DFT results

junction of two fcc Rh(111) electrodes with 28.4 O atoms per nm² between them, listed from the bottom up, close-packed rows parallel, the two leads twinned | LAK + Landauer transport (remark: the same calculation in r2SCAN missed its lab check on sharp joins of pure metals; an idealized interface) | area-specific resistance: 7.76 fΩ m² | average reflection probability R: 94.5 % | conductance per area from the Landauer formula: 0.1218 ×10¹⁵ S/m²